Computed values

We ran HISS on Ta5W2(0001) surface (R-3m, #166) (19.5 Å thin film) (remark: doubtful: it includes the strain energy of another functional's geometry) and found that its surface energy is 3.84 J/m².

When Y3CTe(110) surface (Cmcm, #63) (14.6 Å thin film) is calculated with hybrid DFT (HSE06) (remark: doubtful: it includes the strain energy of another functional's geometry), the surface energy is 1.13 J/m².

We ran DFT (r2SCAN) on the (100) surface of CsNaPtAs2 (Cmcm) (6.8 Å film) and found that its surface energy is 0.16 J/m².

We ran r²SCAN+SOC on NbW4Mo(11-20) surface (P3m1, #156) (4.5 Å thin film) (remark: doubtful: it includes the strain energy of another functional's geometry) and found that its surface energy is 3.19 J/m².

When the (100) surface of Mg2HgZn2Te5 (Imm2) (8.9 Å film) is calculated with DFT (LDA) (remark: doubtful: it includes the strain energy of another functional's geometry), the surface energy is 0.42 J/m².

We ran vdW-DF3-opt2 on Zr2CoSi2(010) surface (C2/m, #12) (7.7 Å thin film) (remark: doubtful: it includes the strain energy of another functional's geometry) and found that its surface energy is 2.65 J/m².

When CaPd2NiGa4(10-10) surface (R-3m, #166) (6.0 Å thin film) is calculated with N12 (remark: doubtful: it includes the strain energy of another functional's geometry), the surface energy is 1.25 J/m².

We ran DFT (r2SCAN) on the (100) surface of SrZnGa (Imm2) (6.9 Å film) and found that its surface energy is 0.91 J/m².

When GaAl2C(10-10) surface (P63/mmc, #194) (13.2 Å thin film) is calculated with DFT (r2SCAN), the surface energy is 1.37 J/m².

We ran MACE-MPA-0 (machine-learned potential) on the (010) surface of CuMnBiSe3 (P21/m) (5.9 Å film) (remark: not the ground state) and found that its surface energy is 0.30 J/m².

We ran DFT-PBEsol on the (10-10) surface of Hf6In2N (P-3m1) (10.8 Å film) and found that its surface energy is 1.65 J/m².

We ran MACE-MPA-0 (machine-learned potential) on the (100) surface of NbPd2 (I4/mmm) (5.0 Å film) and found that its surface energy is 2.09 J/m².

We ran DFT (r2SCAN) on BaAg2Al2(100) surface (P4/nmm, #129) (9.2 Å thin film) and found that its surface energy is 0.79 J/m².

We ran hybrid DFT (HSE06) on SrCuSeF(100) surface (P4/nmm, #129) (6.0 Å thin film) and found that its surface energy is 0.64 J/m².

We ran DFT (r2SCAN) on Mo4Rh5Zn(110) surface (P4/mmm, #123) (3.9 Å thin film) and found that its surface energy is 2.64 J/m².

When Fe3RhCo2(110) surface (P4/mmm, #123) (8.1 Å thin film) is calculated with PET-OMat-S (machine-learned potential), the surface energy is 2.15 J/m².